Computed values

formula  case  method  remark  0 K dissociation energy [eV]
gas-phase dissociation InMe(NHtBu)⁻ → InMe + NHtBu⁻  -  ωB97M-V//ωB97X-D3(BJ)  not checked against measurements  2.23
gas-phase dissociation Ge(OEt)2⁻ → Ge(OEt) + OEt⁻  -  ωB97M-V//ωB97X-D3(BJ)  not checked against measurements  2.57
reaction SiH2FBr⁺(g) → SiHFBr(g) + H⁺(g)  -  ωB97M-V//ωB97X-D3(BJ)  not checked against measurements  6.64
anion fragmentation (MoCl5(NH2)⁻ → MoCl5 + NH2⁻, gas phase)  -  ωB97M-V//ωB97X-D3(BJ)  not checked against measurements; far from the other functionals  5.22
gas-phase dissociation Ru(cod)(CO)⁺ → Ru(CO)⁺ + cod  cod: 1,5-cyclooctadiene  ωB97M-V//ωB97X-D3(BJ)  not checked against measurements; far from the other functionals  3.79
gas-phase dissociation MoCpCl⁺ → MoCp⁺ + Cl  -  ωB97M-V//ωB97X-D3(BJ)  not checked against measurements  4.42
the gas-phase dissociation SbOCl2⁺ (rearranged) → SbOCl + Cl⁺  -  ωB97M-V//ωB97X-D3(BJ)  not checked against measurements; unsure, as CCSD(T) disagrees  5.53
fragmentation of gaseous SiCl3(O2CH)⁺ to SiCl2(O2CH)⁺ and a neutral Cl atom  -  ωB97M-V//ωB97X-D3(BJ)  not checked against measurements  0.81